PBEsol gives hydrogen as an impurity at the asymmetrical 70° (10 -6 -4 1)//(8 -6 -2 -9) boundary in h.c.p. ruthenium (lowest arrangement found, 1.99 solute atoms per nm²) (remark: not checked against measurements) a ΔE_seg averaged per solute atom, reference most stable site in bulk Ru (negative = bound) of -0.38 eV.